Simulation summary

Within r2SCAN+rVV10, C8H14N6S2Zn (P-1) is found to have a Zn 3d orbital occupancy per atom of 10, a centroid of the occupied Zn 3d PDOS (E_VBM = 0) of -5.97 eV, a C 2p orbital occupancy per atom of 2.6, a centroid of the occupied C 2p PDOS (E_VBM = 0) of -5.90 eV, a N 2p orbital occupancy per atom of 3.3 and a centroid of the occupied N 2p PDOS (E_VBM = 0) of -5.06 eV.

Ga7Au3La (R-3c) was studied in r2SCAN, where its La 5d orbital occupancy per atom equals 2.3, its occupied La 5d band center relative to the Fermi level equals -2.80 eV, its La 4f orbital occupancy per atom equals 0.2, its occupied La 4f band center relative to the Fermi level equals -2.04 eV, its Au 5d orbital occupancy per atom equals 9.4 and its occupied Au 5d band center relative to the Fermi level equals -5.58 eV.

Bi2LaSrS6 (P2_1/c) was studied in r2SCAN+rVV10, where its S 3p orbital occupancy per atom equals 4.7 and its centroid of the occupied S 3p PDOS (E_VBM = 0) equals -2.80 eV.

Pb5(PO4)3Cl (P63/m) was studied in r2SCAN, where its Pb 6s orbital occupancy per atom equals 1.9, its centroid of the occupied Pb 6s PDOS (E_VBM = 0) equals -5.16 eV, its Pb 6p orbital occupancy per atom equals 0.8, its centroid of the occupied Pb 6p PDOS (E_VBM = 0) equals -3.58 eV, its P 3p orbital occupancy per atom equals 1.0 and its centroid of the occupied P 3p PDOS (E_VBM = 0) equals -5.12 eV.

SrAu3Si (P4/nmm) was studied in r2SCAN, where its Au 5d orbital occupancy per atom equals 9.7, its occupied Au 5d band center relative to the Fermi level equals -4.99 eV, its Si 3p orbital occupancy per atom equals 3.4 and its occupied Si 3p band center relative to the Fermi level equals -3.90 eV.

AlNiNa2F7 weberite was studied in r2SCAN+U, where its Ni 3d orbital occupancy per atom equals 8.1, its centroid of the occupied Ni 3d PDOS (E_VBM = 0) equals -1.56 eV, its Al 3p orbital occupancy per atom equals 0.5, its centroid of the occupied Al 3p PDOS (E_VBM = 0) equals -4.57 eV, its F 2p orbital occupancy per atom equals 5.7 and its centroid of the occupied F 2p PDOS (E_VBM = 0) equals -3.26 eV.

Within r2SCAN+rVV10, C24H16Cl2CuN2O4 (P-1) is found to have a N 2p orbital occupancy per atom of 3.4, a centroid of the occupied N 2p PDOS (E_VBM = 0) of -5.11 eV, a H 1s orbital occupancy per atom of 0.7, a centroid of the occupied H 1s PDOS (E_VBM = 0) of -6.18 eV, a Cu 3d orbital occupancy per atom of 9.3 and a centroid of the occupied Cu 3d PDOS (E_VBM = 0) of -2.21 eV.

Within r2SCAN+rVV10, Cd(NO3)2·4H2O (Fdd2) is found to have a N 2p orbital occupancy per atom of 1.8, a centroid of the occupied N 2p PDOS (E_VBM = 0) of -7.58 eV, a H 1s orbital occupancy per atom of 0.4, a centroid of the occupied H 1s PDOS (E_VBM = 0) of -6.91 eV, a Cd 4d orbital occupancy per atom of 10 and a centroid of the occupied Cd 4d PDOS (E_VBM = 0) of -5.81 eV.